Computed values

At the GGA-PBE level, Ta2RuPdSn2 (space group I-42d) shows a density of 11.10 g/cm³, an energy above competing phases of 73 meV/atom and a cohesive energy of 5.75 eV/atom. According to r²SCAN, Cs2FeGeTe4 (space group C2, monoclinic) has a density of 4.51 g/cm³, an energy above competing phases of 33 meV/atom and a cohesive energy of 3.01 eV/atom. At the GGA-PBE level, LaRh4P12 (space group Im-3) shows a density of 5.70 g/cm³, an energy above competing phases of 76 meV/atom, a cohesive energy of 4.72 eV/atom and a states at Fermi level of 0.69 per eV per atom. At the GGA-PBE level, LaRh3TlS2 (space group R-3m) shows a density of 8.36 g/cm³, an energy above competing phases of 121 meV/atom, a cohesive energy of 4.98 eV/atom and a states at Fermi level of 0.46 per eV per atom. According to GGA-PBE, the zirconium ruthenium silicide ZrRuSi (space group P-62m, hexagonal) has a density of 7.60 g/cm³, an energy above competing phases of 8 meV/atom, a cohesive energy of 6.78 eV/atom and a states at Fermi level of 0.46 per eV per atom. According to r²SCAN, BaPtC2 (space group P4/mmm) has a density of 6.56 g/cm³, an energy above competing phases of 107 meV/atom and a cohesive energy of 6.08 eV/atom. At the r²SCAN level, orthorhombic MnNiGe (space group Pnma) shows a density of 7.83 g/cm³, a cohesive energy of 4.24 eV/atom and a states at Fermi level of 0.451 per eV per atom. According to r²SCAN, BeEuO4Si (space group I-4, tetragonal) has a density of 4.82 g/cm³, an energy above competing phases of 6 meV/atom and a cohesive energy of 6.28 eV/atom. According to r²SCAN, the rubidium zinc scandium fluoride RbZnScF6 (space group Pmma, orthorhombic) has a density of 3.80 g/cm³, an energy above competing phases of 28 meV/atom and a cohesive energy of 4.72 eV/atom. According to r²SCAN, Sc4NiAs (space group P21/m) has a density of 4.44 g/cm³, an energy above competing phases of 16 meV/atom, a cohesive energy of 4.64 eV/atom and a states at Fermi level of 0.65 per eV per atom. At the GGA-PBE level, Mn2RuP2 (space group P42/nmc) shows a density of 6.92 g/cm³, an energy above competing phases of 76 meV/atom, a cohesive energy of 4.78 eV/atom and a states at Fermi level of 0.67 per eV per atom. According to r²SCAN, the cesium lithium cadmium sulfide CsLiCd2S3 (space group P222_1, orthorhombic) has a density of 4.21 g/cm³ and a cohesive energy of 2.97 eV/atom. At the r²SCAN+rVV10 level, NaPbO(OH) (space group P4/nmm) shows a density of 6.29 g/cm³ and a cohesive energy of 3.81 eV/atom. According to r²SCAN, double perovskite AlH6K2Na has a density of 1.72 g/cm³, an energy above competing phases of -31 meV/atom and a cohesive energy of 2.39 eV/atom. At the GGA-PBE level, the lead gallium tantalum oxide Pb2GaTaO6 (space group R3, rhombohedral) shows a density of 9.71 g/cm³, an energy above competing phases of 48 meV/atom and a cohesive energy of 5.43 eV/atom. At the r²SCAN+U level, F2Mn7O6 (space group Cm, monoclinic) shows a density of 3.95 g/cm³ and an energy above competing phases of 120 meV/atom.